First-principles data

With r2SCAN+rVV10, we obtain for a top Al atom (originally bonded to 3 F and 3 O) carrying 1 py (py = pyridine) on fluorinated α-Al2O3(0001), with 10.2 F per nm² (in a rebuilt form of the surface, 1.37 nm² cell) (remark: a state may be metastable; the surface has many rebuilt forms, and lower ones may exist) an outward displacement of the Al atom of 0.09 Å.